| formula | case | method | remark | result |
|---|---|---|---|---|
| amorphous SiO₂ surface bearing 4.1 OH per square nanometre | etch step (*O)2SiF2 + HF(g) → (*O)SiF3 + *OH (HF breaking the Si-O back bond, with a neighbouring group of the surface as the proton's relay), initial Si site coordination: 2 F at 1.58/1.58 Å + 2 O at 1.59/1.61 Å, A_cell = 1.45 nm² | r²SCAN+rVV10 | this method missed its lab check on barriers; one patch of a glass that a learned potential made; one site of one small amorphous model; the surface is metastable, as it has a lower form | activation energy from the adsorbed state 2.46 eV; ETS − E_separated reactants 1.82 eV |
| otherwise H-covered 4H-SiC(000-1) with bilayer steps | reaction CH3* + H* → CH2* + H2(g) (elimination from an adsorbed fragment; the group's H leaves with the other site's H, and its C atom bonds to that site) at an atom of a step's edge and the lower terrace's nearest (Si-CH3 and C-H), 2.62 nm² cell | HSE06-D3(BJ)//r²SCAN+rVV10 | not checked against measurements | activation barrier 4.62 eV; activation energy of the reverse reaction starting from the adsorbed products 2.03 eV |
| (2×1)-reconstructed Si(100) surface with each dimer atom capped by a single F | etch step (*O)(*Si)(*SiF)SiF + HF(g) → (*Si)(*SiF)SiF2···*OH (HF adding across the Si-O back bond; O inserted in one of its back bonds), A_cell = 1.18 nm² | HSE06-D3(BJ)//r²SCAN+rVV10 with a ωB97M-V cluster correction | r2SCAN+rVV10 missed its lab check on barriers | activation energy from the adsorbed state 1.23 eV; energy of the transition state with respect to the infinitely separated reactants 0.87 eV; back-reaction barrier 0.50 eV |
| Al₂O₃ in the amorphous state | reaction Al-O + NH3 → Al-NH2 + H-O of one molecule with one Al-O bond, one bond chosen as representative, 1.82 Å long, coordination 5 O at the attacked Al and 3 Al at the leaving O, angles to the bond at that O 118° and 132° | rev-vdW-DF2 on r²SCAN+rVV10 geometries | barely checked against measurements; a learned potential made the glass; other bonds change too; probably about 0.2 eV too low, to judge by coupled cluster on molecules; the search is unsure in glasses with a metal; includes the molecule's move from another atom, where it may react more easily; the attacked bond doesn't fully break | activation energy relative to the molecule's lowest-energy state next to the bond 0.74 eV |